{"compound": "ordered In0.5Al0.5Sb", "space_group": "P-4m2", "method": "SCAN", "effective mass of electrons [mₑ]": 0.05}
{"compound": "HfZr2TiSi8", "space_group": "Amm2", "method": "PW91", "average DOS within approximately ±0.4 eV of the Fermi level [states/eV per atom]": 0.257}
{"compound": "copper cobalt tin sulphide", "space_group": "C2", "system": "on the lattice of Cu2CoSnSe4", "method": "GGA-PBE", "net magnetic moment μ [Bohr magnetons per atom]": 0.00}
{"compound": "ordered W0.5Mo0.5O3", "system": "2D sheet", "method": "GGA-PBE", "remark": "doubtful", "shortest center-to-vertex distance in the W coordination polyhedron [angstrom]": 1.690}
{"compound": "ordered CdS0.5Se0.5", "space_group": "P4/mmm", "method": "revPBE", "average DOS within approximately ±0.2 eV of the Fermi level [states/eV per atom]": 0.082}
{"compound": "InNiAu2Sn2", "space_group": "Immm", "method": "r²SCAN", "atomic volume [A^3/atom]": 19.7}
{"compound": "TiPdAgIn", "space_group": "F-43m", "system": "at 4 GPa", "method": "GGA-PBE", "density of states at the Fermi level [states/eV per atom]": 0.516, "Fermi velocity averaged over the Fermi surface [10⁵ m/s]": 3.477}
{"compound": "wurtzite aluminum monophosphide", "method": "vdW-DF-cx", "calculated direct gap E_g,dir [eV]": 2.430, "measured": "AlP (phase not stated): smallest direct gap 3.62 eV (77 K)"}